Sr3La3Si4 (space group C2), neutral Si vacancy (site 2 of 3), 30-atom cell, from the pure elements; r2SCAN; E$_{form}$ 1.95 eV
In$_{9}$Ga$_{2}$Sn (space group #47); SCAN+rVV10; density of states within about 0.4 eV of the Fermi energy 0.426 states/eV per atom
Te$_{2}$AsPS (space group #12); LDA (VWN); hole effective mass (harmonic mean over directions) 0.270 m₀
gamma2-Mn$_{5}$Al$_{8}$ (space group #160), Na incorporated on the Mn sublattice (next to 3 Al and 9 Mn), site fraction 1/10; HSE06; density of states within about 0.4 eV of the Fermi energy 0.398 states/eV per atom; degree of spin polarisation around E$_{F}$ -26.88 %; largest on-site spin moment 4.037 μ_B